Calculated properties

r2SCAN+U predicts that a (010)-oriented surface of fenaksite (KNaFeSi₄O₁₀) (top layer O (out of 3 O), then Si, 2 O (out of 3 O) and KO₂, from the bulk band edges) has an ionization potential of 4.60 eV.

HSE gives the (010) surface of KC6O3NH2Cl2 in P-1 (ending in O over H, from the bulk band edges) an ionization potential of 5.84 eV.

r²SCAN predicts that a (100)-oriented Gd₂HfO₅ surface in Cmcm (top layer Gd₂HfO₅, then Gd₂HfO₅, from the bulk band edges) has an ionization potential of 5.36 eV.

r²SCAN gives a (011̄1)-oriented hexagonal perovskite Ba₅Ta₄O₁₅ surface (top layer BaO, then Ba, from the bulk band edges) an ionization potential of 4.27 eV.

r²SCAN gives a (011̄5)-oriented delafossite AgInO₂ surface in R3̄m (top layer half a layer of Ag, then O, from the bulk band edges) an ionization potential of 5.19 eV.

r2SCAN+rVV10 predicts that a (0001)-oriented HgP₂ surface in R3m (top layer P, then P and Hg, from the bulk band edges) has an ionization potential of 5.44 eV.

HSE gives a (101)-oriented surface of paratellurite (TeO₂) (top layer Te, then O, from the bulk band edges) an ionization potential of 6.98 eV.

r2SCAN+U predicts that the (10-1) surface of Bi2NiMnO6 in P21/c (ending in half a plane of O over half a plane of O, O, Bi2NiMn, O, 2 O, 2 O and O, from the bulk band edges) has an ionization potential of 5.28 eV.

r2SCAN+U predicts that the (001) surface of Na3Fe(CO3)(PO4) in P21/m (ending in NaO over C and O, from the bulk band edges) has an ionization potential of 3.31 eV.

r2SCAN+rVV10 predicts that a (111)-oriented BaCuTaS₄ surface in P2₁/m (top layer CuS, then S and S, from the bulk band edges) has an ionization potential of 5.45 eV.

r²SCAN predicts that the (010) surface of GaAlS3 in Cc (ending in GaS (out of GaAlS3) over AlS2 (out of GaAlS3) and GaAlS3, from the bulk band edges) has an ionization potential of 6.18 eV.

r2SCAN+rVV10 gives a (111̄)-oriented AgInTeSe surface in Cc (top layer Ag, then Se and Ag, from the bulk band edges) an ionization potential of 5.31 eV.

HSE gives a (010)-oriented GeSe₂ surface in Fdd2 (top layer half a layer of Se, then Ge, from the bulk band edges) an ionization potential of 6.96 eV.

r2SCAN+rVV10 predicts that a (331̄)-oriented Hg₂CdS₃ surface in Cc (top layer Hg₂CdS₃, then Hg₂CdS₃, from the bulk band edges) has an ionization potential of 5.96 eV.

r2SCAN+rVV10 predicts that a (201̄)-oriented monoclinic GeAs surface in C2/m (top layer As, then 2 As, from the bulk band edges) has an ionization potential of 4.78 eV.

r²SCAN predicts that the (100) surface of SrB4O7 in Pmn21 (ending in B over 2 O, from the bulk band edges) has an ionization potential of 8.22 eV.